crystal, symmetry, case, method, remark, vertical emission energy if radiative (hole capture at charge 0) [eV], vertical photoionization energy (hole release from charge +1) [eV]
monoclinic HfO2, P21/c, "P on O's site, on the O site with 3 Hf neighbours at a mean 2.08 Å, net spin 0 μB at charge +1 and 1 μB at charge 0", DD-r2SCAN, it has rearranged away from the named sites; a lower electronic state was found; one charge is never the lowest (negative U); the host also self-traps holes; such values missed their lab check, 1.80, 5.99